DFT results

L12 Pd3Au, (110)-plane biaxial strain: +1% by PW91 -> calculated band gap 0.0 eV